Relaxed structures from a DFT study of the gas-phase protolysis Sn(NH2)Cl + NH3 → Sn(NH2)2 + HCl

They can include metastable forms and fragments. Learned potentials proposed many of the starting structures.

The reactants' complex (1 Cl, 5 H, 2 N and 1 Sn atoms, singlet), relaxed in ωB97X-D3(BJ):
9
pbc="F F F"
Sn -0.444 1.077 -0.94
Cl 0.937 -0.428 -2.248
N 0.912 1.168 0.61
H 1.828 0.783 0.407
H 1.038 2.071 1.05
N -1.063 -0.952 0.149
H -0.708 -1.713 -0.424
H -0.478 -0.862 0.978
H -2.021 -1.144 0.419
